DFT results

| formula | symmetry | system | functional | remark | dρ_0/dc (c → 0) [μΩ cm per at.%] |
|---|---|---|---|---|---|
| LiAl | Fd-3m | interstitial N | PBEsol + defect scattering theory | not checked against measurements; another form has nearly the same energy | 65.4 |